Simulation summary

r2SCAN+rVV10 gives the reaction GeH4(g) + Cl* → GeH3* + HCl(g) (exchange with a surface group; the two bonds swap partners) at a surface Si atom on Cl-covered Si(001)-2×1 (2.36 nm² cell) a d(Ge-Si) of the new bond, product of 2.39 Å.